DFT results

PBE+U predicts that LiFe<sub>2</sub>OF<sub>5</sub> in #8 has a volume of 12.6 Å³ per atom.